DFT results

r²SCAN run on amorphous-phase InGaZnO₄, Ga atom (bonded to 4 O; 3.90 Å from the defect) at interstitial H (charge -1; as a hydroxyl; nearest metals Zn at 2.6 Å, Zn at 2.7 Å, In at 2.7 Å, In at 2.9 Å and Zn at 3.4 Å) (remark: not checked against measurements; a learned potential made the glass; it may ionize in a larger cell; metals trap two of the electrons, and in HSE06 such forms are almost never as stable as charge +1; without the cell's charged background, about 0.2 eV higher per unit of positive charge; with the core hole its sign may differ) finished: ΔEB(Ga 1s, initial state) with respect to the pristine-film Ga average = -0.04 eV, Ga 1s binding energy shift in the initial-state approximation, relative to the same atom without the defect = 0.07 eV